Simulation summary

Task: estimate the r²SCAN result for ThAl [Cmcm] (+3.6% uniaxial strain along [100]).
Answer: longest Th–neighbour distance in the first coordination sphere 3.362 Å and ⟨ε⊥⟩ -1.014 %